Computed values

compound, space group, case, theory, remark, result
Nb5Ni intermetallic, -, "film, in (010) orientation,, roughly 13 Å in thickness, a {110} face of the cubic parent, outermost niobium substituted with vanadium", HISS+SOC, -, density of electronic states g(E) within roughly 0.2 eV on either side of the Fermi level 0.810 states/eV per atom
PdNb2S6, C2/m, "Ti substituting for Nb, 1 in 6", PET-OMAD-S (machine-learned potential), doubtful: it includes the strain energy of another functional's geometry, energy of substitution -0.20 eV
Ga2Al2AsSb3, No. 25, "neutral Sb-on-As antisite (SbAs), cell size N_atoms = 32", CAM-B3LYP, -, computed widest DOS gap near the Fermi level EF 3.193 eV; computed energy gap between occupied and unoccupied states 3.193 eV
titanium gallium silicide Ti6GaSi, No. 187, "neutral Ga-on-Ti antisite (GaTi) (site 1 of 2), cell size N_atoms = 24", optB88-vdW, -, density of electronic states g(E) within roughly 0.4 eV on either side of the Fermi level 1.028 states/eV per atom
Mn2GeSe4(101) slab, No. 121, t_film = 5.1 Å, GGA-PBEsol, not the ground state, electron affinity χ 4.94 eV
hafnium sulfide Hf2S, No. 194, "Mg substituting for Hf (MgHf), site fraction 1/16", optPBE-vdW, doubtful: it includes the strain energy of another functional's geometry, energy of substitution 0.55 eV
Cs2GeCl5I, No. 107, -, mBEEF, -, formation enthalpy -1.53 eV/atom
TaS2H, No. 160, "Se substituting for S (SeS) (site 1 of 2), site fraction 1/14", mBEEF, doubtful: it includes the strain energy of another functional's geometry, energy of substitution 0.33 eV